ZnInAlS4 (I-4)
functional: DFT-PBEsol
remark: without LO-TO splitting
highest zone-center phonon: 441 cm-1